DFT results

We ran r2SCAN meta-GGA on CsGa3Rb in I4/mmm, tetragonal and found that its electron mass m* in the basal (ab) plane is 0.11 mₑ and its electron mass parallel to the c-axis is 0.92 mₑ.
When CS2 in Cmce is calculated with r2SCAN+rVV10, the electron mass parallel to the c-axis is 0.67 mₑ, the electron m* (∥ a) is 2.1 mₑ and the electron effective mass along b is 6.6 mₑ.
When PS3F in Pc is calculated with r2SCAN+rVV10, the electron effective mass at 3° from [101] is 1.2 mₑ, the electron effective mass along b is 1.9 mₑ and the electron effective mass at 2° from [10−1] is 8.1 mₑ.
We ran r2SCAN meta-GGA on O3SSr in Pnma, orthorhombic and found that its electron mass parallel to the c-axis is 1.2 mₑ, its electron m* (∥ a) is 2.0 mₑ and its electron effective mass along b is 2.8 mₑ.
When Ca2NAt in R-3m is calculated with r2SCAN meta-GGA, the electron mass m* in the basal (ab) plane is 0.32 mₑ and the electron mass parallel to the c-axis is 0.21 mₑ.
When CsCm(SeO4)2 in P-3, trigonal is calculated with r2SCAN meta-GGA, the electron mass m* in the basal (ab) plane is 0.67 mₑ and the electron mass parallel to the c-axis is 0.70 mₑ.
When SeSn in I4mm, tetragonal is calculated with r2SCAN+rVV10, the electron mass m* in the basal (ab) plane is 0.11 mₑ and the electron mass parallel to the c-axis is 0.12 mₑ.
When Br3La3N2 in Cmcm, orthorhombic is calculated with r2SCAN+rVV10, the electron m* (∥ a) is 0.54 mₑ, the electron effective mass along b is 2.0 mₑ and the electron mass parallel to the c-axis is 4.2 mₑ.
We ran r2SCAN+rVV10 on Cl8H2INa in C2/m, monoclinic and found that its electron effective mass along b is 1.0 mₑ, its electron effective mass me* at 20° from the (001) normal is 3.5 mₑ and its electron mass 20° off the a-axis is 5.5 mₑ.
We ran r2SCAN+rVV10 on Sn3As2Te2S4 in R-3m and found that its electron mass m* in the basal (ab) plane is 0.25 mₑ and its electron mass parallel to the c-axis is 0.14 mₑ.
We ran r2SCAN+rVV10 on Rb2SSe3U in Immm, orthorhombic and found that its electron m* (∥ a) is 1.6 mₑ and its electron effective mass along b is 1.7 mₑ.
We ran r2SCAN+rVV10 on AsF6NO2 in C2/m, monoclinic and found that its electron m* (∥ a) is 17 mₑ and its electron effective mass along b is 21 mₑ.
We ran r2SCAN+rVV10 on Cu2NaSe4Ta in P-42m, tetragonal and found that its electron mass m* in the basal (ab) plane is 1.3 mₑ and its electron mass parallel to the c-axis is 0.76 mₑ.
When C2CuO6Tl2 in P21/c, monoclinic is calculated with r2SCAN meta-GGA, the electron effective mass at 15° from [10−1] is 22 mₑ and the electron effective mass at 3° from [101] is 40 mₑ.
We ran r2SCAN meta-GGA on BaSeO3 in R3c and found that its electron mass m* in the basal (ab) plane is 1.0 mₑ and its electron mass parallel to the c-axis is 0.89 mₑ.
We ran r2SCAN meta-GGA on PS5TlV in C2/m, monoclinic and found that its electron effective mass along b is 1.7 mₑ.